compound, symmetry, theory, reflection dip wavelength λ_dip [nm], reflectance R(λ_dip) [%]
Ca2RhCuIn, Imm2, r2SCAN meta-GGA, 700, 51
Ru2ZrAl, Fm-3m, r2SCAN meta-GGA, 450, 37